Relaxed structures from a DFT study of interstitial H in amorphous In-Ti oxide (In:Ti = 5:1)

They can include metastable forms and reference structures, such as a clean host or a free molecule. Learned potentials proposed many of the starting structures, and made any amorphous part.

A periodic cell (HIn50O95Ti10, charge -1), relaxed in r2SCAN:
156
Lattice="12.5482 0 0 0 12.5482 0 0 0 12.5482" pbc="T T T"
Ti 9.496 0.963 0.044
O 1.599 1.264 0.042
O 7.349 1.358 0.205
In 8.344 8.833 0.172
In 2.701 12.011 0.209
In 1.934 8.476 0.292
O 11.414 1.395 0.362
O 11.051 4.872 0.402
Ti 0.45 5.346 0.384
O 9.06 6.801 0.421
O 1.939 6.359 0.601
O 11.815 7.448 0.612
Ti 5.397 9.454 0.65
O 7.051 10.559 0.594
O 11.858 10.907 0.559
In 5.884 12.47 0.751
O 9.427 2.877 0.96
O 3.988 8.139 0.956
O 4.075 0.955 1.069
In 7.22 5.809 1.127
O 4.359 10.847 1.138
O 6.656 7.966 1.272
O 5.063 5.7 1.56
O 9.314 0.185 1.699
In 11.441 9.309 1.821
In 11.292 3.118 1.938
O 3.303 3.43 1.929
O 9.331 9.513 1.923
In 12.17 12.474 1.909
In 10.343 6.253 1.974
In 7.889 2.073 2.142
O 1.706 12.084 2.146
O 0.32 4.538 2.157
O 1.103 8.976 2.178
O 7.063 3.996 2.465
In 8.164 11.147 2.582
O 6.72 0.328 2.688
In 5.042 3.986 2.91
In 4.052 7.252 2.896
In 3.273 1.095 2.966
O 8.321 6.344 3.022
O 11.497 1.422 3.234
O 6.457 10.005 3.152
O 2.259 6.343 3.341
O 11.214 7.689 3.265
In 2.232 10.426 3.285
O 10.315 4.505 3.387
In 1.989 4.263 3.482
In 7.241 8.097 3.464
O 11.845 10.872 3.507
O 1.717 2.169 3.728
In 0.741 7.573 3.837
O 3.707 9.095 3.813
O 4.983 2.078 4.055
O 3.639 11.848 4.131
O 8.36 2.295 4.256
In 8.256 4.634 4.321
O 5.541 6.976 4.361
O 3.94 4.574 4.604
O 8.516 12.029 4.594
In 6.688 0.907 4.74
In 10.048 1.028 4.727
O 8.598 8.871 4.821
In 5.171 10.311 4.77
O 1.134 9.382 4.979
In 10.265 7.688 5.171
In 11.37 4.639 5.258
Ti 12.332 10.849 5.283
O 1.035 12.24 5.303
O 0.915 4.127 5.428
O 12.292 6.574 5.413
In 0.656 1.894 5.462
O 6.649 4.75 5.62
O 11.114 2.568 5.772
O 9.647 5.79 5.878
In 4.493 2.979 5.953
Ti 4.747 6.123 5.965
O 10.908 12.022 5.993
O 11.016 9.423 6.061
In 9.114 10.642 6.142
In 3.083 12.293 6.122
O 5.409 12.351 6.06
O 2.937 6.831 6.165
O 2.76 1.859 6.433
O 3.637 10.275 6.558
O 6.373 2.121 6.697
In 2.175 8.776 6.782
In 6.485 8.905 6.792
In 1.219 5.687 6.883
O 5.382 7.162 7.228
O 4.588 4.595 7.278
H 4.09 10.337 7.421
O 0.481 10.551 7.38
O 7.917 12.135 7.383
In 7.116 4.072 7.549
O 8.429 9.149 7.457
O 0.35 1.566 7.579
Ti 6.397 0.431 7.685
O 9.163 3.764 7.837
O 0.694 7.591 7.757
O 11.905 4.75 7.89
In 10.988 2.767 8.031
In 11.697 9.049 8.111
In 11.861 12.201 8.072
In 9.837 5.734 8.177
O 2.382 12.294 8.179
Ti 2.217 1.53 8.347
O 10.284 0.907 8.447
O 7.691 6.065 8.491
O 4.007 2.077 8.757
O 2.147 5.351 8.84
O 2.812 9.058 8.848
O 5.805 9.382 8.767
O 5.2 11.921 8.771
O 10.429 7.6 8.952
O 10.484 10.634 8.969
O 6.872 1.218 9.361
In 4.221 4.321 9.355
O 6.355 4.042 9.505
In 8.86 9.071 9.451
In 8.777 0.188 9.579
In 1.356 7.444 9.745
In 4.532 8.087 9.717
O 1.565 2.444 9.794
In 1.838 10.794 9.768
In 0.59 4.358 9.889
Ti 4.585 0.737 10.132
O 0.207 9.267 10.07
Ti 6.036 10.717 10.082
O 7.809 10.855 10.054
O 0.119 12.183 10.138
O 11.475 3.073 10.24
Ti 7.289 6 10.255
O 9.502 5.531 10.363
O 5.335 6.319 10.448
O 3.05 12.507 10.627
O 7.692 7.744 10.726
O 8.954 2.089 10.943
O 0.042 6.175 10.866
In 6.888 2.687 11.06
O 2.937 7.55 11.058
In 11.355 10.692 11.068
In 0.139 1.534 11.173
O 4.87 2.094 11.33
O 3.562 4.383 11.315
In 10.671 7.049 11.336
O 5.289 9.415 11.346
O 5.592 12.097 11.254
O 9.965 9.08 11.364
O 9.827 12.209 11.382
In 9.848 3.873 11.524
O 7.376 4.721 11.85
O 2.029 10.28 11.855
O 0.992 3.902 12.055
In 3.964 6.133 12.305
In 3.065 2.739 12.491

A periodic cell (HIn50O95Ti10, charge -1), relaxed in HSE06:
156
Lattice="12.5482 0 0 0 12.5482 0 0 0 12.5482" pbc="T T T"
Ti 9.5 0.971 0.044
O 1.635 1.27 0.004
O 7.348 1.379 0.204
In 8.358 8.823 0.188
In 2.711 12.011 0.226
In 1.969 8.483 0.328
O 11.422 1.377 0.352
O 11.061 4.859 0.411
Ti 0.451 5.339 0.387
O 9.05 6.79 0.435
O 1.927 6.367 0.607
O 11.777 7.426 0.642
O 7.066 10.551 0.591
O 11.828 10.89 0.569
Ti 5.421 9.466 0.653
In 5.895 12.485 0.731
O 9.442 2.862 0.963
O 4.009 8.143 0.952
O 4.079 0.943 1.094
In 7.205 5.815 1.123
O 4.396 10.854 1.11
O 6.667 7.97 1.269
O 5.055 5.696 1.537
O 9.297 0.174 1.663
In 11.441 9.293 1.836
In 11.291 3.111 1.943
O 3.307 3.434 1.921
O 9.341 9.521 1.925
In 12.16 12.45 1.909
In 10.335 6.249 1.981
In 7.89 2.075 2.135
O 0.336 4.502 2.139
O 1.698 12.078 2.143
O 1.094 8.966 2.193
O 7.055 3.989 2.458
In 8.155 11.143 2.565
O 6.727 0.33 2.676
In 5.04 3.987 2.893
In 4.029 7.254 2.884
In 3.283 1.083 2.983
O 8.307 6.332 3.016
O 6.464 9.993 3.147
O 11.478 1.404 3.207
O 11.21 7.674 3.282
In 2.179 10.435 3.321
O 10.324 4.508 3.39
O 2.248 6.343 3.358
In 1.993 4.259 3.478
In 7.225 8.081 3.473
O 11.885 10.859 3.527
O 1.745 2.169 3.752
O 3.683 9.11 3.773
In 0.735 7.575 3.857
O 4.989 2.076 4.047
O 3.619 11.84 4.147
O 8.363 2.279 4.241
In 8.256 4.634 4.311
O 5.522 6.959 4.312
O 3.952 4.561 4.583
O 8.528 12.021 4.568
In 6.688 0.901 4.726
In 10.053 1.025 4.718
In 5.147 10.292 4.738
O 8.576 8.833 4.839
O 1.133 9.373 5.007
In 10.259 7.682 5.178
In 11.377 4.642 5.261
Ti 12.332 10.857 5.313
O 1.037 12.236 5.315
O 0.917 4.131 5.43
O 12.306 6.567 5.425
In 0.671 1.899 5.471
O 6.671 4.746 5.622
O 11.127 2.565 5.755
In 4.499 2.978 5.936
O 9.665 5.785 5.875
Ti 4.77 6.111 5.948
O 10.9 12.02 5.98
O 10.996 9.418 6.059
In 9.107 10.64 6.111
In 3.087 12.291 6.14
O 5.402 12.387 6.061
O 2.964 6.832 6.203
O 2.777 1.853 6.446
O 3.61 10.28 6.579
O 6.368 2.142 6.693
In 2.19 8.758 6.801
In 6.46 8.962 6.795
In 1.227 5.69 6.888
O 5.493 7.141 7.116
O 4.576 4.591 7.26
O 7.907 12.187 7.337
H 4.077 10.327 7.429
O 0.438 10.569 7.354
O 8.382 9.231 7.468
O 0.345 1.556 7.569
In 7.123 4.078 7.554
Ti 6.405 0.46 7.666
O 9.169 3.764 7.837
O 0.705 7.597 7.772
O 11.902 4.737 7.899
In 10.988 2.763 8.018
In 11.699 9.054 8.107
In 11.851 12.198 8.089
In 9.838 5.724 8.195
O 2.368 12.309 8.204
Ti 2.205 1.532 8.339
O 10.29 0.909 8.459
O 7.701 6.036 8.522
O 3.985 2.065 8.791
O 2.132 5.332 8.839
O 5.742 9.388 8.767
O 5.229 11.947 8.772
O 10.409 7.61 8.898
O 2.793 9.072 8.879
O 10.5 10.622 8.987
O 6.893 1.24 9.343
In 4.2 4.295 9.332
In 8.872 9.067 9.441
O 6.322 4.045 9.496
In 8.768 0.218 9.584
O 1.544 2.434 9.77
In 1.334 7.46 9.763
In 4.505 8.14 9.805
In 1.834 10.797 9.811
In 0.58 4.361 9.887
O 7.808 10.861 10.002
Ti 4.592 0.725 10.138
O 0.204 9.283 10.067
Ti 6.051 10.734 10.058
O 11.488 3.061 10.241
O 0.116 12.177 10.152
Ti 7.258 6.017 10.264
O 9.534 5.532 10.382
O 5.33 6.36 10.453
O 3.1 12.452 10.65
O 7.704 7.742 10.711
O 0.03 6.185 10.867
O 8.947 2.115 10.956
In 6.885 2.706 11.05
O 2.912 7.545 11.076
In 11.334 10.694 11.074
In 0.149 1.527 11.171
O 5.645 12.106 11.233
O 4.884 2.066 11.34
O 3.59 4.366 11.307
In 10.66 7.04 11.367
O 9.963 9.065 11.362
O 5.315 9.449 11.354
O 9.813 12.229 11.372
In 9.888 3.865 11.514
O 7.338 4.754 11.835
O 2.018 10.279 11.894
O 1.003 3.933 12.04
In 3.945 6.114 12.3
In 3.092 2.733 12.494

A periodic cell (HIn50O95Ti10, charge -1), relaxed in r2SCAN:
156
Lattice="12.5482 0 0 0 12.5482 0 0 0 12.5482" pbc="T T T"
Ti 9.464 0.989 0.036
O 1.569 1.301 0.033
O 7.322 1.399 0.209
In 8.308 8.852 0.166
In 2.665 12.044 0.225
O 11.382 1.424 0.346
In 1.902 8.502 0.305
O 11.025 4.891 0.391
Ti 0.418 5.391 0.382
O 9.034 6.817 0.421
O 11.813 10.92 0.537
O 11.791 7.451 0.596
O 7.039 10.595 0.603
O 1.92 6.378 0.673
Ti 5.38 9.506 0.733
In 5.85 12.518 0.759
O 3.981 8.15 0.903
O 9.401 2.908 0.952
O 4.039 1.01 1.08
In 7.194 5.84 1.149
O 4.333 10.906 1.154
O 6.64 7.98 1.295
O 5.032 5.708 1.571
O 9.286 0.202 1.688
In 11.404 9.326 1.811
In 11.266 3.138 1.933
O 3.271 3.49 1.937
O 9.306 9.537 1.901
In 12.105 12.485 1.894
In 10.314 6.263 1.972
In 7.881 2.092 2.148
O 1.643 12.117 2.135
O 0.278 4.575 2.155
O 1.044 8.998 2.169
O 7.046 4.016 2.464
In 8.13 11.155 2.581
O 6.696 0.351 2.685
In 3.999 7.25 2.834
In 5.029 3.981 2.913
In 3.234 1.11 2.982
O 8.295 6.366 3.04
O 6.386 10.006 3.112
O 11.456 1.442 3.218
O 11.18 7.698 3.256
In 2.134 10.476 3.315
O 10.3 4.523 3.396
O 2.247 6.348 3.438
In 1.941 4.283 3.471
In 7.205 8.117 3.488
O 11.797 10.895 3.493
O 3.639 9.113 3.628
O 1.677 2.204 3.712
In 0.705 7.599 3.819
O 4.955 2.107 4.061
O 3.592 11.895 4.103
O 8.342 2.309 4.259
In 8.255 4.643 4.325
O 5.475 6.986 4.332
O 8.482 12.05 4.582
In 6.665 0.91 4.736
In 10.029 1.044 4.728
O 3.976 4.599 4.65
In 5.026 10.306 4.69
O 8.603 8.935 4.761
O 1.062 9.389 4.96
In 10.229 7.711 5.158
In 11.373 4.66 5.271
Ti 12.296 10.859 5.276
O 1.003 12.238 5.289
O 0.936 4.145 5.448
O 12.293 6.583 5.406
In 0.659 1.887 5.463
O 6.662 4.766 5.624
O 11.114 2.588 5.763
O 9.639 5.816 5.879
Ti 4.723 6.055 5.851
In 4.462 2.932 5.993
O 10.867 12.037 5.99
O 10.975 9.432 6.067
In 9.077 10.653 6.127
O 5.386 12.402 6.075
O 3.08 6.85 6.232
In 3.08 12.184 6.189
O 2.742 1.801 6.418
O 3.634 10.223 6.356
O 6.365 2.138 6.694
In 2.209 8.89 6.807
In 6.314 9.149 6.833
In 1.232 5.732 6.868
O 5.693 7.098 7.15
O 4.608 4.597 7.273
O 8.325 9.196 7.431
O 0.449 10.578 7.365
O 7.896 12.158 7.386
O 0.33 1.579 7.577
In 7.098 4.016 7.551
Ti 6.365 0.432 7.679
H 6.48 6.696 7.65
O 0.73 7.643 7.711
O 9.148 3.779 7.833
O 11.885 4.781 7.875
In 10.984 2.793 8.017
In 11.679 9.064 8.095
In 11.825 12.213 8.067
In 9.795 5.754 8.159
O 2.338 12.304 8.227
Ti 2.189 1.537 8.341
O 10.268 0.94 8.447
O 7.615 6.078 8.463
O 3.989 2.092 8.739
O 2.134 5.373 8.823
O 5.208 11.928 8.8
O 10.384 7.621 8.915
O 2.772 9.086 8.913
O 5.843 9.326 8.875
O 10.453 10.645 8.951
O 6.85 1.269 9.347
In 4.191 4.339 9.345
In 8.808 9.09 9.414
O 6.328 4.074 9.514
In 8.746 0.229 9.564
In 1.32 7.481 9.726
O 1.548 2.466 9.786
In 1.813 10.824 9.793
In 0.58 4.385 9.881
In 4.458 8.197 9.871
Ti 4.57 0.761 10.136
O 0.163 9.286 10.062
Ti 6.032 10.756 10.111
O 7.802 10.89 10.057
O 0.084 12.199 10.139
O 11.465 3.097 10.226
O 9.447 5.545 10.348
Ti 7.224 6.014 10.289
O 5.286 6.364 10.436
O 7.659 7.741 10.729
O 3.05 12.527 10.656
O 0.009 6.203 10.845
O 8.924 2.127 10.936
In 6.86 2.713 11.062
O 2.855 7.54 11.097
In 11.302 10.707 11.05
In 0.114 1.547 11.159
O 4.842 2.127 11.326
O 3.533 4.402 11.307
In 10.63 7.066 11.325
O 9.915 9.088 11.337
O 5.604 12.152 11.266
O 5.28 9.486 11.415
O 9.797 12.247 11.367
In 9.855 3.887 11.502
O 7.292 4.778 11.855
O 2.008 10.304 11.869
O 0.974 3.955 12.05
In 3.923 6.134 12.318
In 3.037 2.765 12.497

A periodic cell (HIn50O95Ti10, charge -1), relaxed in HSE06:
156
Lattice="12.5482 0 0 0 12.5482 0 0 0 12.5482" pbc="T T T"
Ti 9.468 0.995 0.038
O 7.322 1.413 0.208
In 8.324 8.843 0.188
In 2.676 12.049 0.237
O 11.391 1.406 0.336
In 1.948 8.517 0.331
O 11.03 4.875 0.397
Ti 0.415 5.39 0.379
O 9.019 6.807 0.436
O 11.786 10.904 0.546
O 11.745 7.426 0.624
O 7.045 10.58 0.606
O 1.902 6.395 0.654
Ti 5.397 9.509 0.71
In 5.86 12.527 0.743
O 3.999 8.148 0.901
O 9.414 2.888 0.958
O 4.044 0.998 1.103
In 7.177 5.846 1.145
O 4.365 10.903 1.12
O 6.646 7.988 1.296
O 5.022 5.712 1.561
O 9.27 0.188 1.653
In 11.406 9.31 1.822
In 11.263 3.132 1.935
O 3.279 3.495 1.935
O 9.316 9.545 1.908
In 12.098 12.464 1.893
In 10.305 6.261 1.977
In 7.878 2.094 2.14
O 0.29 4.543 2.134
O 1.637 12.11 2.129
O 1.039 8.99 2.172
O 7.036 4.009 2.459
In 8.122 11.152 2.571
O 6.702 0.354 2.674
In 3.992 7.253 2.834
In 5.027 3.988 2.908
In 3.247 1.101 2.998
O 8.274 6.356 3.036
O 6.404 10.002 3.142
O 11.44 1.427 3.193
O 11.184 7.682 3.27
In 2.106 10.481 3.334
O 10.303 4.53 3.398
O 2.24 6.348 3.425
In 1.941 4.282 3.463
In 7.192 8.107 3.506
O 11.821 10.889 3.507
O 3.624 9.126 3.596
O 1.711 2.207 3.739
In 0.708 7.601 3.832
O 4.962 2.111 4.058
O 3.579 11.889 4.111
O 8.345 2.29 4.244
In 8.253 4.643 4.316
O 5.451 6.984 4.333
O 3.992 4.603 4.644
O 8.494 12.042 4.564
In 6.666 0.901 4.723
In 10.035 1.039 4.719
In 5.004 10.277 4.689
O 8.595 8.89 4.785
O 1.057 9.388 4.968
In 10.239 7.705 5.165
In 11.377 4.661 5.269
Ti 12.293 10.868 5.291
O 0.994 12.239 5.297
O 0.933 4.151 5.445
O 12.31 6.577 5.412
In 0.672 1.893 5.472
O 6.693 4.753 5.636
O 11.127 2.584 5.748
O 9.664 5.815 5.883
Ti 4.7 6.056 5.858
In 4.474 2.935 5.979
O 10.86 12.032 5.98
O 10.964 9.43 6.067
In 9.068 10.645 6.101
O 5.388 12.43 6.075
O 3.082 6.849 6.239
In 3.082 12.189 6.194
O 3.595 10.231 6.343
O 2.761 1.8 6.434
O 6.359 2.153 6.7
In 2.195 8.901 6.828
In 6.301 9.152 6.838
In 1.221 5.732 6.88
O 5.707 7.087 7.126
O 4.576 4.598 7.256
O 0.419 10.584 7.345
O 8.293 9.26 7.447
O 7.89 12.199 7.355
O 0.329 1.568 7.566
In 7.116 4.013 7.559
H 6.477 6.681 7.628
Ti 6.375 0.454 7.667
O 0.739 7.648 7.729
O 9.16 3.78 7.843
O 11.885 4.768 7.886
In 10.989 2.786 8.007
In 11.677 9.069 8.095
In 11.82 12.209 8.078
In 9.793 5.748 8.175
O 2.329 12.315 8.241
Ti 2.182 1.536 8.335
O 10.277 0.94 8.459
O 7.616 6.059 8.479
O 3.97 2.082 8.774
O 2.118 5.358 8.822
O 5.233 11.953 8.802
O 10.368 7.63 8.872
O 2.759 9.104 8.931
O 5.801 9.343 8.869
O 10.469 10.637 8.969
O 6.871 1.284 9.336
In 4.174 4.305 9.329
In 8.819 9.09 9.41
O 6.301 4.073 9.502
In 8.742 0.254 9.568
In 1.304 7.499 9.746
O 1.529 2.46 9.761
In 1.812 10.829 9.825
In 0.571 4.389 9.88
In 4.447 8.218 9.892
O 7.801 10.895 10.022
Ti 4.579 0.749 10.145
O 0.163 9.302 10.059
Ti 6.045 10.764 10.091
O 0.083 12.194 10.148
O 11.479 3.085 10.228
Ti 7.196 6.03 10.29
O 9.476 5.544 10.363
O 5.292 6.398 10.446
O 7.674 7.735 10.711
O 3.088 12.488 10.67
O 12.543 6.216 10.843
O 8.918 2.15 10.951
In 6.859 2.73 11.055
O 2.851 7.545 11.097
In 11.287 10.711 11.056
In 0.126 1.541 11.157
O 4.857 2.103 11.336
O 3.567 4.391 11.307
O 9.913 9.076 11.34
O 5.637 12.151 11.252
In 10.614 7.057 11.35
O 5.298 9.499 11.407
O 9.788 12.266 11.358
In 9.892 3.879 11.489
O 7.258 4.807 11.841
O 2 10.311 11.897
O 0.984 3.99 12.033
In 3.909 6.129 12.311
O 1.605 1.313 12.546
In 3.069 2.763 12.504
